Computed values

Compound & Theory & Shortest interfacial Hf–N bond, adsorbate Hf to surface N [Å] & Nearest-neighbor distance from adsorbate Hf to surface Hf [Å] & Shortest interfacial N–Hf bond, adsorbate N to surface Hf [Å] & d_Hf–N of the adsorbed species [Å] & d_C–N of the adsorbed species [Å] & Longest Hf–C bond in the adsorbed species [Å] \\
\hline
Hf(N(CH3)2)2Cp adsorbed on Hf/N-terminated HfN(100) & rev-vdW-DF2 & 2.26 & 3.18 & 2.27 & 2.31 & 1.47 & 2.52 \\